Zr2NbMoC4 [P-6m2] by PBEsol => ω_log 36.5 meV, clean-limit London penetration depth 94 nm, clean-limit coherence length 22 nm, superconducting gap variation over the Fermi surface 50 %, λep⟨(ħω)²⟩ 1661 meV²
TaPaC₂ [R-3m, #166] by PBEsol => ω_log 28.3 meV, λep⟨(ħω)²⟩ 487 meV²
Ir₂SrGeAs [I4mm, #107] by PBEsol => ω_log 10.8 meV, clean-limit London penetration depth 63 nm, clean-limit coherence length 1399 nm, λep⟨(ħω)²⟩ 99 meV²
NiLa [Cmcm, #63] by PBEsol => ω_log 8.5 meV, clean-limit London penetration depth 54 nm, clean-limit coherence length 287 nm, superconducting gap variation over the Fermi surface 32 %, λep⟨(ħω)²⟩ 62 meV²
Sn2AsSe [P4/mmm] by PBEsol => ω_log 11.0 meV, clean-limit London penetration depth 51 nm, clean-limit coherence length 50 nm, superconducting gap variation over the Fermi surface 26 %, λep⟨(ħω)²⟩ 157 meV²
AgTcTi₂ [P4/mmm, #123] by PBEsol => ω_log 18.4 meV, clean-limit London penetration depth 51 nm, clean-limit coherence length 167 nm, superconducting gap variation over the Fermi surface 51 %, λep⟨(ħω)²⟩ 263 meV²
ZnCuRa₂ [R3m, #160] by PBEsol => ω_log 6.9 meV, λep⟨(ħω)²⟩ 28 meV²
TaWC [P3m1] by PBEsol => ω_log 22.4 meV, λep⟨(ħω)²⟩ 444 meV²
C15 W₂Hf [Fd-3m, #227] by PBEsol => ω_log 16.4 meV, λep⟨(ħω)²⟩ 69 meV²
TaZrC₂ [R-3m, #166] by PBEsol => ω_log 32.8 meV, clean-limit London penetration depth 40 nm, clean-limit coherence length 273 nm, superconducting gap variation over the Fermi surface 27 %, λep⟨(ħω)²⟩ 1199 meV²
CuAl2-type In₂Cu by PBEsol => ω_log 10.2 meV, clean-limit London penetration depth 26 nm, clean-limit coherence length 2384 nm, λep⟨(ħω)²⟩ 66 meV²
Ti₃B₄ [Immm, #71] by r2SCAN => ω_log 45.2 meV, r2SCAN product λ⟨ω²⟩ of EPC constant and mean square phonon frequency 631 meV²
TlAg₂Ba [Pmma, #51] by PBEsol => ω_log 6.5 meV, clean-limit London penetration depth 54 nm, clean-limit coherence length 871 nm, λep⟨(ħω)²⟩ 33 meV²
B1 yttrium monoselenide by PBEsol => ω_log 11.2 meV, clean-limit London penetration depth 40 nm, clean-limit coherence length 171 nm, superconducting gap variation over the Fermi surface 69 %, λep⟨(ħω)²⟩ 133 meV²
YSbTe [P4/nmm, #129] by PBEsol => ω_log 11.4 meV, clean-limit London penetration depth 57 nm, clean-limit coherence length 2836 nm, λep⟨(ħω)²⟩ 72 meV²
BeThLaSi₃ [Imm2, #44] by PBEsol => ω_log 22.9 meV, λep⟨(ħω)²⟩ 217 meV²
Ba3Au [Immm] by PBEsol => ω_log 5.1 meV, λep⟨(ħω)²⟩ 11 meV²
BiThSb [I4/mmm, #139] by PBEsol => ω_log 8.7 meV, λep⟨(ħω)²⟩ 28 meV²
Pb₃Cd₂ [I4/mmm, #139] by PBEsol => ω_log 3.8 meV, clean-limit London penetration depth 40 nm, clean-limit coherence length 119 nm, superconducting gap variation over the Fermi surface 30 %, λep⟨(ħω)²⟩ 43 meV², thermodynamic critical magnetic field at 0 K 47 mT
Hf₂CN [R-3m, #166] by PBEsol => ω_log 33.4 meV, clean-limit London penetration depth 34 nm, clean-limit coherence length 1114 nm, λep⟨(ħω)²⟩ 964 meV²
PtBaAs [P-6m2, #187] by PBEsol => ω_log 8.2 meV, clean-limit London penetration depth 64 nm, clean-limit coherence length 66 nm, superconducting gap variation over the Fermi surface 51 %, λep⟨(ħω)²⟩ 96 meV²
Pt₂CaNaP₂ [Imm2, #44] by PBEsol => ω_log 12.6 meV, clean-limit London penetration depth 66 nm, clean-limit coherence length 72 nm, superconducting gap variation over the Fermi surface 25 %, λep⟨(ħω)²⟩ 268 meV²
Ca4Al4Si4H3 [P3m1] by PBEsol => ω_log 11.9 meV, clean-limit London penetration depth 144 nm, clean-limit coherence length 558 nm, λep⟨(ħω)²⟩ 215 meV²
CaSiH [R-3m, #166] by PBEsol => ω_log 27.7 meV, λep⟨(ħω)²⟩ 653 meV²